We ran LDA on the (111) surface of L12 Pt3Zn (Pm-3m) (8.9 Å film) and found that its average DOS within approximately ±0.2 eV of the Fermi level is 0.887 states/eV per atom.

When Sn$_3$SiSSe$_7$ (P1, No. 1) is calculated with PET-MAD-S 1.6 (machine-learned potential), the bulk modulus K is 17 GPa.

We ran PET-OMat-S+D3(BJ) (machine-learned potential) on PTeAsSe2 (Cm) and found that its lowest q = 0 optical phonon frequency ν$_{opt}$ (minus sign if imaginary) is 43.66 cm⁻¹.

We ran LDA on the (100) surface of AgCuNiSn (Pmn21) (6.7 Å film) and found that its average DOS within approximately ±0.2 eV of the Fermi level is 0.631 states/eV per atom.